formation of RuCl₃ and SiH₃Cl from RuCl₄ and SiH₃ via gas-phase abstraction / PBE0-D3(BJ)//ωB97X-D3(BJ) (remark: the same calculation in ωB97M-V missed its lab check on activation energies; a ground state's spin is unsure) / activation enthalpy at 298 K (from separated reactants, doublet path): -14.3 kJ/mol
the gas-phase protolysis WOF4 + HCl → WOClF3 + HF / transition-state theory with Eckart tunneling on PW6B95-D3(BJ)//ωB97X-D3(BJ) (remark: the same calculation in ωB97M-V missed its lab check on rates) / log10 of the rate constant in cm³ molecule⁻¹ s⁻¹ (100 °C, high-pressure limit): -20.5 / log10 of the rate constant in cm³ molecule⁻¹ s⁻¹ (200 °C, high-pressure limit): -19.0 / log10 of the rate constant in cm³ molecule⁻¹ s⁻¹ (300 °C, high-pressure limit): -17.9 / log10 of the rate constant in cm³ molecule⁻¹ s⁻¹ (400 °C, high-pressure limit): -17.1
AlF₃ in amorphous form, ligand transfer F* + HCl → Cl* + HF, which hands Cl to a top Al atom (originally bonded to 5 F), surface area of 1.39 nm² per cell / transition-state theory on HSE06-D3(BJ)//r2SCAN+rVV10 (remark: r2SCAN+rVV10 missed its lab check on barriers; a higher saddle may lie on the way; one site of one small amorphous model; the barrier may be largely the molecule's release from another site; the products lie above the transition state) / log10 of the rate of crossing the barrier in s⁻¹ (from the gas at 1 Torr, per free site, 150 °C): -0.1 / log10 of the rate of crossing the barrier in s⁻¹ (from the gas at 1 Torr, per free site, 250 °C): 0.4 / log10 of the rate of crossing the barrier in s⁻¹ (from the gas at 1 Torr, per free site, 350 °C): 0.7 / log10 of the rate constant of crossing the barrier in s⁻¹ (from the adsorbed state, 150 °C): 2.0 / log10 of the rate constant of crossing the barrier in s⁻¹ (from the adsorbed state, 250 °C): 4.1 / log10 of the rate constant of crossing the barrier in s⁻¹ (from the adsorbed state, 350 °C): 5.5
amorphous InGaZnO4 of low density (5.24 g/cm³), Zn atom (bonded to 4 O; 3.35 Å from the defect) at interstitial H (charge -1; as a hydroxyl; nearest metals Zn at 2.4 Å, Ga at 2.6 Å, In at 2.6 Å, In at 2.7 Å and Ga at 2.9 Å) / HSE06 on r2SCAN geometries (remark: such values missed their lab check; a learned potential made the glass; metals trap two of the electrons, and in HSE06 such forms are almost never as stable as charge +1) / quadrupole coupling C_Q of ⁶⁷Zn: 51.2 MHz
gaseous SnH2Cl, name: chlorodihydridotin / binary-encounter-Bethe (BEB) theory on Hartree-Fock orbitals with an ωB97M-V threshold (remark: not checked against measurements) / total electron-impact ionization cross section at 70 eV: 8.07 Å² / total electron-impact ionization cross section at 100 eV: 7.48 Å² / total electron-impact ionization cross section at 200 eV: 5.52 Å² / total electron-impact ionization cross section at 500 eV: 3.06 Å² / total electron-impact ionization cross section at 1000 eV: 1.81 Å²
Zr (zirconium) (P6₃/mmc), Al dissolved / PBEsol on r2SCAN geometries (remark: the same calculation in r2SCAN missed its lab check on differences between solutes) / equilibrium activation energy of diffusion by vacancies, from its most stable site: 3.26 eV
two-atom system of uncharged Ga and Tc in free space, lowest state identified, spin-unrestricted SCF / scalar-relativistic r2SCAN / net number of unpaired spins (1.3 Å apart): 2 / net number of unpaired spins (1.4 Å apart): 2 / net number of unpaired spins (1.5 Å apart): 4 / net number of unpaired spins (1.6 Å apart): 4 / net number of unpaired spins (1.8 Å apart): 4 / net number of unpaired spins (2 Å apart): 4
one Co atom on free-standing pristine monolayer 1H-WSe2, at 2% biaxial tension / rev-vdW-DF2 on r2SCAN+rVV10 geometries (remark: not checked against measurements; a trap on the path costs more to leave) / barrier to pass through the sheet from where it lands: 0.55 eV
amorphous SiO₂ with 4.1 OH/nm², band of the bend of OH bonded to Si (the lower in wavenumber of 2 such; one mode per cell) at the reacting site after the step O-H* + O-SiMe2(NMe2)* → (O)2SiMe2* + HNMe2 (earlier: SiMe2(NMe2)2 binds at O-H and loses NMe2 as HNMe2), in-plane cell area of 1.5 nm² / rev-vdW-DF2 (remark: not checked against measurements; one small patch, and a learned potential made the glass; the product may have lower forms) / infrared intensity (per cell, field normal to the surface): 46 km/mol
[HfF₅(OH)]²⁻ dianion in the aqueous phase, octahedral, spin multiplicity 1 / B3LYP-D4/C-PCM with no outer waters / O-H bond length of the most positive H: 0.966 Å / zero-point energy: 51.8 kJ/mol / coordination number of Hf: 6
the Σ11 (554)/(-1-18)[1-10] asymmetric tilt grain boundary in bcc W / DFT-PBEsol (remark: the same calculation in r2SCAN missed its lab check) / grain boundary energy: 2.721 J/m²
the fcc Cu(111) / CsCl-type RuAl(110) junction, listed from the bottom up, matched at 12:5 surface cells, strained by up to 1.9%, each crystal's close-packed rows turned from the last one's by 5° / DFT (r2SCAN) (remark: an idealized interface) / interlayer spacing (between the lower Cu and the upper RuAl): 2.20 Å / shortest Cu-Al distance (between the lower Cu and the upper RuAl): 2.54 Å / shortest Cu-Ru distance (between the lower Cu and the upper RuAl): 2.54 Å